Simulation summary

According to HSE, Ca on Y's site next to Ca on Y's site in cubic Y2O3 in Ia-3 (in its lowest form at each charge) (remark: not checked against measurements) has a lowest eigenvalue of the elastic dipole tensor in charge state 0 (positive for lattice expansion) of 1.0 eV, a second-largest principal component of the elastic dipole tensor for charge state 0 (positive if the defect expands the lattice) of 9.7 eV and a P1 in the 0 charge state (elastic dipole principal values ordered P1 ≥ P2 ≥ P3, positive for dilatation of the crystal) of 11.6 eV.

According to HSE, a Ga substitutional on Hf next to a H interstitial in ordered Hf0.5Zr0.5O2 in Pc, no. 7 (an ordered alloy, in its lowest form at each charge) (remark: not checked against measurements) has a lowest eigenvalue of the elastic dipole tensor in charge state 0 (positive for lattice expansion) of -5.2 eV, a second-largest principal component of the elastic dipole tensor for charge state 0 (positive if the defect expands the lattice) of -0.1 eV and a P1 in the 0 charge state (elastic dipole principal values ordered P1 ≥ P2 ≥ P3, positive for dilatation of the crystal) of 9.0 eV.

According to DD-r2SCAN, In on Hf's site next to N on O's site in monoclinic HfO2 in P21/c (in its lowest form at each charge) (remark: the supercell may bias an open shell's anisotropy; not checked against measurements) has a minimum principal component of the elastic dipole tensor, charge state +1, Fermi level at the valence band maximum (positive for expansion) of 2.8 eV, a middle eigenvalue of the elastic dipole tensor, charge state +1, EF at the valence band maximum (positive for lattice expansion) of 6.7 eV and a highest elastic dipole principal value for the defect with charge +1, Fermi level at the top of the valence band (expansion positive) of 12.4 eV.

According to r²SCAN, an As substitutional on Se in zinc-blende ZnSe (in its lowest form at each charge) (remark: the spin is unsure; not checked against measurements) has a minimum principal component of the elastic dipole tensor, charge state +1, Fermi level at the valence band maximum (positive for expansion) of 2.0 eV, a middle eigenvalue of the elastic dipole tensor, charge state +1, EF at the valence band maximum (positive for lattice expansion) of 9.0 eV and a highest elastic dipole principal value for the defect with charge +1, Fermi level at the top of the valence band (expansion positive) of 11.0 eV.